First-principles data

Formula, Space group, Case, Method, Remark, Result, observed
cubic germanium selenide, -, -, PBEsol, -, a-axis length 5.561 angstrom; volumetric mass density 5.856 g cm⁻³; mean nearest-neighbour (NN) spacing 2.780 angstrom, "a = 5.73 Å (high-temperature cubic B1); GeSe (orthorhombic, Pnma): density 5.6 g/cm³ (298 K)"
AuGaTe2, P4/nmm, -, MS2, -, density of states within about 0.4 eV of the Fermi energy 0.418 states/eV per atom, -
hexagonal CoSb6Te2, P-62m, -, AM05, doubtful: it includes the strain energy of another functional's geometry, ΔH_f 0.2 eV per atom, -
InGaO3, P63/mmc, -, PBEsol, -, ΔH_f -1.8 eV per atom, -
monoclinic ordered Ga0.5Al0.5As, Cm, -, GFN1-xTB (tight binding), -, volume per atom 23 Å³ per atom, -
cubic ordered AlSb0.5As0.5, F-43m, -, PBE, doubtful: it includes the strain energy of another functional's geometry, ΔH_f -0.3 eV per atom, -
orthorhombic Sn2CuAg5, Immm, +0.8% biaxial strain in the (010) plane, PBE, -, volume per atom 20 Å³ per atom, -
trigonal ordered ZnS0.5Se0.5, P3m1, -, GW (G₀W₀@PBEsol), -, calculated direct band gap 2.618 eV, -
orthorhombic Al5InAs6, Pmm2, -, vdW-DF-C09, doubtful, electron effective mass 0.36 m₀, -
rock-salt zirconium nitride, Fm-3m, -, optB86b-vdW, -, density of states within about 0.2 eV of the Fermi energy 0.333 states/eV per atom; average electron speed at the Fermi level 10.20 10⁵ m/s, -
orthorhombic Al2YInN4, Pmm2, -, PBE, -, a-axis length 3.495 angstrom; unit cell dimension b 4.687 angstrom; cell parameter along the c axis 6.356 angstrom; volumetric mass density 5.004 g cm⁻³; mean nearest-neighbour (NN) spacing 1.991 angstrom, -
orthorhombic copper thiophosphate, Pmn2_1, -, PBE, -, calculated direct band gap 1.108 eV, -